DFT results

amorphous HfO2 with 6.7 OH per nm², etch step *Hf + *OH + HF(g) → *Hf-F + H2O(g) (HF turning OH into H2O), 1.19 nm² cell; RPBE//r²SCAN+rVV10 (remark: not checked against measurements; a better way to the gas may need less; one patch of a glass that a learned potential made; other bonds change too); energy change on desorption of the gaseous product: 0.32 eV
amorphous SiO2 surface with an OH density of 4.1 nm⁻², reaction O-H* + AlMe2(OiPr) → O-AlMe(OiPr)* + CH4 (first ligand exchange), in-plane supercell area 1.45 nm²; ωB97M-V//r²SCAN+rVV10 (remark: not checked against measurements; includes a rearrangement after desorption; one patch of a glass that a learned potential made; the reference surface relaxed to a lower form); ΔE_des of the gaseous product: -0.72 eV
(2×1) phase of Cl-covered Si(001), reaction SiH4(g) + Cl* → H* + SiH3Cl(g) (exchange with a surface group; the two bonds swap partners) at a surface Ge atom next to Si, in-plane supercell area 2.36 nm²; RPBE//r²SCAN+rVV10 (remark: not checked against measurements; includes a rearrangement after desorption; other bonds change too); ΔE_des of the gaseous product: -1.06 eV
Ru(0001), with a quarter layer of O in hcp hollows (2×2), etch step *Ru + *OH + HCl(g) → *Ru-Cl + H2O(g) (HCl turning OH into H2O; once the site has reacted with 1 HCl), 1.01 nm² cell; r²SCAN+rVV10 (remark: not checked against measurements; a better way to the gas may need less); energy change on desorption of the gaseous product: 0.42 eV
bare α-Al2O3(0001), etch step *OH + *OH → *O + H2O(g) (H2O forming from OH and a neighbouring OH; once the site has reacted with 2 HF), 1.37 nm² cell; HSE06-D3(BJ)//r²SCAN+rVV10 (remark: not checked against measurements; a better way to the gas may need less); energy change on desorption of the gaseous product: 1.34 eV
(2×1) phase of H-covered Si(001), reaction H* + H* → H2(g) (recombinative desorption; both atoms leave one Ge atom) with both atoms from the first of two neighbouring top atoms that aren't dimerised (GeH-H and GeH-H), in-plane supercell area 2.36 nm²; rev-vdW-DF2//r²SCAN+rVV10 (remark: not checked against measurements; includes a rearrangement after desorption); ΔE_des of the gaseous product: -0.22 eV
W(110) with its terrace covered by 3.5 Cl per nm², etch step *WOCl2 + *Cl → WOCl3(g) (the W is an adatom, and takes Cl from the terrace), 1.13 nm² slab cell; rev-vdW-DF2//r²SCAN+rVV10 (remark: not checked against measurements; the open-shell product is less sure; the product is barely a minimum); energy change on desorption of the gaseous product: 4.85 eV
β-Si3N4(0001) with mixed NH2 (6.0 per nm²) and NH (6.0 per nm²) termination, reaction N-Ti(NMe2)3* + NH3 → N-Ti(NH2)(NMe2)2* + HNMe2 (co-reactant's ligand exchange; following N-H* + Ti(NMe2)4 → N-Ti(NMe2)3* + HNMe2; the grafted Ti is bonded to one NH of the surface), in-plane supercell area 1.50 nm²; ωB97M-V//r²SCAN+rVV10 with a CCSD(T) cluster correction (remark: not checked against measurements; includes a rearrangement after desorption); ΔE_des of the gaseous product: -0.17 eV
Mo(110) with its terrace covered by 5.4 Cl per nm², etch step *MoO2 + *Cl → MoO2Cl(g) (the Mo is an adatom, and takes Cl from the terrace), 1.12 nm² slab cell; r²SCAN+rVV10 (remark: not checked against measurements; the open-shell product is less sure); energy to desorb the gaseous product from its lowest-energy adsorbed form found: 5.33 eV
β-ZrF4(100) plus one ZrF4 formula unit, ligand transfer F* + Hhfac → hfac* + HF, which hands hfac to the added Zr atom (originally bonded to 6 F), 1.54 nm² slab cell; rev-vdW-DF2//r²SCAN+rVV10 (remark: not checked against measurements; includes a rearrangement after desorption); energy change on desorption of the gaseous product: -0.46 eV
Nb(110) with 7.3 F per nm² on its terrace, etch step *NbF2 + *F → NbF3(g) (the Nb is an adatom, and takes F from the terrace), 1.23 nm² cell; rev-vdW-DF2//r²SCAN+rVV10 (remark: not checked against measurements; a structure isn't fully relaxed; the open-shell product is less sure); energy to desorb the gaseous product from its lowest-energy adsorbed form found: 3.34 eV
hydroxylated m-ZrO2(001) (7.5 bridging OH nm⁻²), reaction O-H* + Zr(NMe2)4 → O-Zr(NMe2)3* + HNMe2 (first ligand exchange), in-plane supercell area 1.07 nm²; HSE06-D3(BJ)//r²SCAN+rVV10 (remark: not checked against measurements; includes a rearrangement after desorption; other bonds change too); ΔE_des of the gaseous product: 0.02 eV